{"compound": "AgAlTe2 (silver aluminium telluride)", "space_group": "No. 122", "method": "DFT-r2SCAN", "ε(0)": 9.5}
{"compound": "LiNbO3-type zinc metatitanate", "expt.": "ZnTiO3 (R-3): static permittivity 21 (ceramic, at microwave frequency)", "method": "DFT-r2SCAN", "ε(0)": 33.6}
{"compound": "GeHgRb2Se4", "space_group": "No. 121", "method": "r2SCAN+D3(BJ)-ATM", "ε(0)": 9.6}
{"compound": "Lu5O12ScW", "space_group": "No. 1", "system": "keeping the YLu5WO12 lattice", "method": "DFT-PBEsol", "ε(0)": 28.8}
{"compound": "Cd2N4SiSn", "space_group": "No. 82", "method": "DFT-r2SCAN", "remark": "doubtful", "ε(0)": 11.8}
{"compound": "Br6IrLiRb2", "space_group": "No. 164", "method": "DFT-r2SCAN", "ε(0)": 7.6}
{"compound": "Mg2Cd3S5", "space_group": "R3m", "system": "-0.75% biaxial strain in the (0001) plane", "method": "DFT-PBEsol", "ε(0)": 8.2}
{"compound": "Li5NaPo2Te", "space_group": "No. 44", "method": "DFT-PBEsol", "ε(0)": 9.3}
{"compound": "La2WN4", "space_group": "Fddd", "method": "DFT-r2SCAN", "ε(0)": 20.9}
{"compound": "Al4GaInP6", "space_group": "No. 156", "method": "DFT-PBEsol", "remark": "doubtful", "ε(0)": 11.4}
{"compound": "Br4CsH2Rb", "space_group": "No. 97", "method": "DFT-r2SCAN", "ε(0)": 7.7}
{"compound": "Zn2PN3", "space_group": "Cmc21", "method": "r2SCAN+D4", "ε(0)": 10.2}
{"compound": "BrClHNa", "space_group": "No. 8", "method": "DFT-PBEsol", "ε(0)": 7.6}
{"compound": "CdCu2HfSe2Te2", "space_group": "No. 42", "method": "DFT-PBEsol", "remark": "doubtful", "ε(0)": 13.7}
{"compound": "SeSr3Te2", "space_group": "No. 164", "method": "DFT-PBEsol", "ε(0)": 11.8}
{"compound": "Pb2CdS2Se", "space_group": "P-3m1", "method": "DFT-PBEsol", "remark": "doubtful", "ε(0)": 85.9}
{"compound": "Ca6S5Se", "space_group": "No. 12", "system": "-1% uniaxial deformation along [100]", "method": "DFT-r2SCAN", "ε(0)": 10.8}
{"compound": "scheelite-type calcium molybdate", "expt.": "static permittivity 10.79", "method": "DFT-r2SCAN", "ε(0)": 10.9}
{"compound": "Ba2LaO6Ta", "space_group": "No. 12", "expt.": "Ba2LaO6Ta (phase not stated): static permittivity 37.1 (ceramic, microwave frequency)", "method": "DFT-PBEsol", "ε(0)": 40.1}
{"compound": "KNa2PS4", "space_group": "No. 121", "method": "SG4", "ε(0)": 8.6}
{"compound": "BeCd2STe2", "space_group": "No. 8", "method": "DFT-PBEsol", "remark": "doubtful", "ε(0)": 11.0}
{"compound": "GaInSe4Zn", "space_group": "No. 82", "method": "r2SCAN+D3(BJ)-ATM", "ε(0)": 10.2}
{"compound": "CdS4Zn3", "space_group": "No. 115", "method": "DFT-r2SCAN", "ε(0)": 8.8}
{"compound": "BeS2Te2Zn3", "space_group": "No. 38", "method": "DFT-PBEsol", "remark": "doubtful", "ε(0)": 10.4}